RPA+rSE@PBEsol//r²SCAN+rVV10 run on NH3 adsorbed on Ge(100)-(2×1), with one H on each dimer atom, coverage 0.78 per nm², intact (remark: not checked against measurements) finished: E_slab+ads − E_slab − E_ads,free = -0.29 eV